Calculated properties

monoclinic AlHg2KO4 in P2/c; r2SCAN; mass per unit volume: 6.08 g cm⁻³; signed distance to the hull of all other phases (positive above): 83 meV per atom; E_coh per atom: 3.60 eV per atom
chalcopyrite copper aluminum sulfide; HSE06 with spin-orbit coupling where it matters, at 300 K; density of states effective mass of holes calculated with the HSE06 hybrid functional: 1.31 mₑ
rhombohedral Mg10Sb2Te7 in R-3m, (11-20)-oriented surface; r2SCAN+rVV10; E_surf: 0.58 J m⁻²
orthorhombic Co5Eu in Cmcm; r2SCAN; maximum local moment m_max: 6.80 μB; volume magnetization μ0M: 0.22 T; absolute spin polarisation at the Fermi level: 50 %; energy change from FM to the most stable non-FM ordering: -52 meV per magnetic atom
orthorhombic C4Hf2NbW in Pmmn, dilute-limit Cu incorporation; r2SCAN; enthalpy of solution of Cu: 2.54 eV; E_sol(Cu) at the solubility limit: 2.54 eV; ΔV_rel(Cu): 9.5 Å3; enthalpy of solution at saturation relative to that from the pure element: 0.00 eV
orthorhombic CsO2Sc4SnTe2 in Amm2; r2SCAN; E_form: -1.95 eV per atom
hexagonal ditungsten trinitride in P63/mcm; r2SCAN; mass per unit volume: 12.63 g cm⁻³; signed distance to the hull of all other phases (positive above): -117 meV per atom; E_coh per atom: 6.63 eV per atom; total density of states (TDOS) at EF: 0.03 per eV per atom
orthorhombic C8In5Nb3Ta9 in Pmm2; PBEsol; E_form: -0.55 eV per atom
orthorhombic In16Mo7O48Os in Cmmm; r2SCANh; net magnetic moment μ: 0.03 Bohr magnetons per atom
rhombohedral barium telluride in R-3m; HSE06; calculated smallest direct gap: 2.40 eV; calculated SOC-corrected band gap: 1.95 eV
copper(II) molybdate-III in P-1, (010)-oriented surface, on: cation; r2SCAN; cation-site H2O adsorption energy: -0.64 eV; cation-site NH3 adsorption energy: -0.77 eV; ΔΔE_ads(H2O − NH3) at a metal/metalloid ion site: 0.13 eV
wurtzite cadmium telluride in P63mc; r2SCAN+rVV10; mass per unit volume: 5.75 g cm⁻³; signed distance to the hull of all other phases (positive above): -289 meV per atom; E_coh per atom: 2.41 eV per atom; vs measured: density 5.9 g/cm³ (wurtzite, 300 K); CdTe (F-43m): cohesive energy 99 kcal/mol, or 2.15 eV per atom
CaGe2O5 in Pbca; r2SCAN; E_form: -2.21 eV per atom
tetragonal indium(III) nitride in P42/mnm, (100)-oriented surface; r2SCAN+rVV10; E_surf: 1.22 J m⁻²
cubic Hf2PtRe in Fm-3m, (111)-oriented surface; r2SCAN; E_surf: 2.23 J m⁻²
TlLu7Ge4O20 in P-1, (1-10) surface; r2SCAN; E_surf: 1.08 J m⁻²